Calculated properties

- Cd2Na14O9 (space group P-3, #147), point defect Na_Cd, at the defect's most favorable μ limit: r²SCAN with HSE06 band edges (remark: further charges may be stable) formation energy with Fermi level in mid gap 0.62 eV
- Ti3Zn2O8 (space group P4_332, #212), point defect Nb_Ti, at the defect's most favorable μ limit: r²SCAN with HSE06 band edges (remark: further charges may be stable) formation energy with Fermi level in mid gap -1.22 eV
- CrO3 (space group Ama2), O vacancy, site 4b at 0.25 0.28 0.13, in equilibrium with the phases into which the crystal would decompose: r²SCAN+rVV10 with HSE06 band edges (remark: further charges may be stable) formation energy with Fermi level in mid gap 0.67 eV
- La2MgGeO6 (space group R-3), Al on Ge's site, in the growth that favours it most: r²SCAN with HSE06 band edges formation energy with Fermi level in mid gap -0.80 eV
- YInF6 (space group Fm-3m), interstitial F, in the growth that favours it most: r²SCAN with HSE06 band edges formation energy with Fermi level in mid gap 0.14 eV
- ScIn(BO3)2 (space group R-3), Mg on In's site, in the growth that favours it most: r²SCAN with HSE06 band edges (remark: further charges may be stable) formation energy with Fermi level in mid gap -0.08 eV
- Hf3Ba4O10 (space group I4/mmm, #139), point defect Al_Hf, lattice site 4e (0, 0, 0.14), growth environment where the defect forms most readily: r²SCAN with HSE06 band edges formation energy with Fermi level in mid gap 0.08 eV
- TiGeO4 (space group P21/c), Cr on Ti's site, in the growth that favours it most: r²SCAN with HSE06 band edges formation energy with Fermi level in mid gap 0.06 eV
- Nb2O13Se4 (space group Pc, #7), point defect W_Nb, Wyckoff site 2a, (x, y, z) = (0, 0.0, 0), atomic chemical potentials minimizing the defect formation energy: r²SCAN with HSE06 band edges formation energy with Fermi level in mid gap 0.58 eV
- Hg(NO3)(OH) (space group P21/c), H vacancy, in equilibrium with the phases into which the crystal would decompose: r²SCAN+rVV10 with HSE06 band edges formation energy with Fermi level in mid gap 1.02 eV
- V2O5 (space group Pnma, #62), point defect Mo_V, 4c site (0.37, 0.25, 0.02), in equilibrium with the host's decomposition products: r²SCAN+rVV10 with HSE06 band edges formation energy with Fermi level in mid gap -0.43 eV
- MgP2O6 (space group C2/c, #15), point defect N_O, Wyckoff site 8f, x = 0.08, y = 0.11, z = 0.15, optimal growth conditions for forming this defect: r²SCAN with HSE06 band edges (remark: further charges may be stable) formation energy with Fermi level in mid gap 1.14 eV
- ordered In0.75Al0.25Sb (space group I-42m, #121), point defect Mn_In, 4d site at (0, 0.5, 0.25), at the chemical potential limit giving the lowest defect formation energy: r²SCAN+rVV10 with HSE06 band edges (remark: further charges may be stable) formation energy with Fermi level in mid gap 0.70 eV
- BaCa2Si3O9 (space group P-1), K on Ba's site, in the growth that favours it most: r²SCAN with HSE06 band edges (remark: further charges may be stable) formation energy with Fermi level in mid gap -0.66 eV
- WIn6O12 (space group R-3, #148), point defect In_W, at the defect's most favorable μ limit: r²SCAN with HSE06 band edges (remark: further charges may be stable) formation energy with Fermi level in mid gap 3.89 eV
- ordered Cd0.75Zn0.25S (space group P-43m, #215), point defect Mn_Zn, at the defect's most favorable μ limit: r²SCAN with HSE06 band edges formation energy with Fermi level in mid gap 0.00 eV